DFT results

S impurity at an interstitial site in the Σ75 asymmetric GB of fcc Cu, θ = 52.2°, (3 -4 0)/(2 -11 10), site ranked 57 of 62 from the most stable by a learned potential, 1.04 solute atoms per nm² | LAK + Landauer transport (remark: the same calculation in r2SCAN missed its lab check on pure metals' clean boundaries; it moved off that site as it relaxed; may depend on the cell's size; may not be converged) | specific resistance added to the clean boundary's: 0.102 fΩ m² | specific resistance: 0.304 fΩ m² | mean electron reflection probability: 26.2 % | Landauer conductance per area: 0.8612 ×10¹⁵ S/m²
Ag at the Σ5 (210)[001] symmetric tilt grain boundary in fcc Rh, substituting for Rh, 1.24 solute atoms per nm² | PBEsol + Landauer transport (remark: the same calculation in r2SCAN missed its lab check on pure metals' clean boundaries; may not be converged) | specific resistance added to the clean boundary's: 0.040 fΩ m² | specific resistance: 0.357 fΩ m² | mean electron reflection probability: 45.5 % | Landauer conductance per area: 1.275 ×10¹⁵ S/m²
F at the Σ = 9 (114)[1-10] symmetric tilt grain boundary in bcc Mo, interstitial, 1.19 solute atoms per nm² | r2SCAN + Landauer transport (remark: this method missed its lab check on pure metals' clean boundaries) | specific resistance added to the clean boundary's: 0.059 fΩ m² | specific resistance: 0.950 fΩ m² | mean electron reflection probability: 53.9 % | Landauer conductance per area: 0.5672 ×10¹⁵ S/m²
interstitially F-doped Σ5 (310)[001] symmetric tilt GB in CsCl-type RuAl, 3.55 solute atoms per nm² | LAK + Landauer transport (remark: the same calculation in r2SCAN missed its lab check on pure metals' clean boundaries; may not be converged) | specific resistance added to the clean boundary's: -0.24 fΩ m² | specific resistance: 2.32 fΩ m² | mean electron reflection probability: 75.2 % | Landauer conductance per area: 0.3233 ×10¹⁵ S/m²
substitutional Ni on Al sites at the Σ3 (112)[1-10] STGB in CsCl-structured NiAl, 1.24 solute atoms per nm² | LAK + Landauer transport (remark: the same calculation in r2SCAN missed its lab check on pure metals' clean boundaries; may not be converged) | specific resistance added to the clean boundary's: 0.068 fΩ m² | specific resistance: 0.374 fΩ m² | mean electron reflection probability: 28.1 % | Landauer conductance per area: 0.7517 ×10¹⁵ S/m²
C interstitial at the asymmetric 86° (8 -9 1 5)/(4 -3 -1 -15) grain boundary in hcp Ru, site ranked 26 of 84 from the most stable by a learned potential, 0.97 solute atoms per nm² | r2SCAN + Landauer transport (remark: this method missed its lab check on pure metals' clean boundaries) | specific resistance added to the clean boundary's: -0.013 fΩ m² | specific resistance: 0.801 fΩ m² | mean electron reflection probability (incident from the (8 -9 1 5) grain): 53.8 % | mean electron reflection probability (incident from the (4 -3 -1 -15) grain): 59.8 % | Landauer conductance per area: 0.7090 ×10¹⁵ S/m²